Calculated properties

WC run on hexagonal HfMgSi (P63/mmc) finished: volume = 17.6 Å³/atom
DFT-r2SCAN run on hexagonal K4GeCS6 (P-62m) finished: lowest optical phonon at the zone centre (negative if imaginary) = 20.75 cm⁻¹, mean electronic relative permittivity = 3.254, long-wavelength refractive index (mean over directions) = 1.804
DFT-PBE run on tetragonal PbCdSe2 (P-4m2) (remark: doubtful: the cell is unstable against strain in DFT) finished: elastic constant C11 = 45.40 GPa, elastic constant C12 = 27.19 GPa, elastic constant C13 = 33.00 GPa, elastic constant C33 = 43.76 GPa, elastic constant C44 = -11.11 GPa
r²SCAN+D3(BJ)-ATM run on trigonal Sn7Si (P3m1), biaxial ε∥ = -0.75%, (10-10) plane finished: energy relative to the unstrained cell = 1.178 meV/atom, mean in-plane stress, positive in tension = -0.776 GPa